Task: estimate the r2SCAN on r2SCAN+rVV10 geometries result for a C atom (bonded to 2 H, C and Zn; one of 2 alike) of intact adsorbed ZnEt2 on MgO(100) (clean surface) (coverage 0.71 per nm²).
Answer: Bader charge of C (ground state) -0.36 e, Bader charge of C (with the core hole, counting its charge) -1.16 e and adsorbate's gain of Bader electrons with the core hole (which overstates the charge transfer) 0.13

Task: estimate the RPBE result for an As dangling bond (back-bonds to one As, one Ga and one In) near Al<sub>2</sub>O<sub>3</sub> on In<sub>0.5</sub>Ga<sub>0.5</sub>As(001) with an As-terminated surface (1.3 Å into the In0.5Ga0.5As from interface 1, the upper As-terminated (001) face of In0.5Ga0.5As against Al2O3, total charge 0, reaction: As• + H2O → As-OH + H) (remark: one path at one site in one model; the released atom ends up bonded, not free; an end point may not be fully relaxed; more than one step, with one saddle converged; not checked against measurements).
Answer: reverse barrier 0.21 eV